{"formula": "Sn7Ge2Si5", "sg": "Imm2", "case": "Ga substituting for Sn (site 6 of 7), 1 in 14", "xc": "LDA", "remark": "doubtful: it includes the strain energy of another functional's geometry", "ΔE_sub [eV]": -0.18}